Calculations on an ordered monolayer of the thiol C7H8S (R-SH → RS* + ½ H2, R = benzyl) on bare Ir(111) surface (areal density 4.49 nm⁻², 2-molecule supercell) with r2SCAN+rVV10 on rev-vdW-DF2 geometries (remark: not checked against measurements) yield a bare-substrate work function of 5.64 eV.

With r2SCAN+rVV10 on rev-vdW-DF2 geometries, we obtain for an ordered monolayer of the carboxylic acid C12H24O2 (R-COOH → RCOO* + ½ H2, R = undecyl) on bare Ta(110) surface (areal density 3.72 nm⁻², 2-molecule supercell) (remark: not checked against measurements) a bare-substrate work function of 5.01 eV.